Computed values

Compound & Case & Theory & Remark & Result \\
\hline
amorphous SiO$_{2}$ surface bearing 4.1 OH groups per nm² & reaction O-H* + WCl5 → O-WCl4* + HCl at a full inhibitor layer of acetic acid (bound by AcOH + OH* → C2H3O2* + H2O; 3.4 per nm²), less one molecule per cell,, surface cell area 1.45 nm² & r2SCAN+rVV10 & an unconfirmed saddle; one patch of a glass that a learned potential made; the slab has a lower form & Bader charge of the reacting O atom at the transition state -1.42 e; Bader charge of the reacting H atom at the transition state 0.48 e; Bader charge of the reacting W atom at the transition state 2.38 e; Bader charge of the reacting Cl atom at the transition state -0.47 e \\
hydroxylated alpha-Al$_{2}$O$_{3}$ (0001) surface with 15.3 bridging OH groups per square nanometre & reaction O-H* + O-InMe2* → (O)2InMe* + CH4 (later ligand exchange; following O-H* + InMe3 → O-InMe2* + CH4; the grafted In is bonded to one O and one OH of the surface), 1.37 nm² supercell & r2SCAN+rVV10 & - & Bader charge of the reacting O atom at the transition state -1.49 e; Bader charge of the reacting H atom at the transition state 0.51 e; Bader charge of the reacting In atom at the transition state 1.70 e; Bader charge of the reacting C atom at the transition state -0.45 e \\
a-HfO$_{2}$ surface, F surface density 6.7 nm⁻² & etch step *HfF4 + *O + HF(g) + HF(g) → *HfF4-F + *O-H + HF(g) (HF splitting its H-F bond over HfF4 and O, with a second HF as the proton's relay), bonded neighbors of one Hf in the initial state: O (1.96, 2.03, 2.03 Å), F (2.16, 2.18, 2.25, 2.43 Å), lateral cell area 1.19 nm² & r2SCAN+rVV10 & one patch of a glass that a learned potential made; one site of one small amorphous model; the saddle covers only a later part of the step; the saddle may be that of another motion; the surface is metastable, as it has a lower form & Bader charge of the reacting O atom at the transition state -1.30 e; Bader charge of the reacting Hf atom at the transition state 2.82 e \\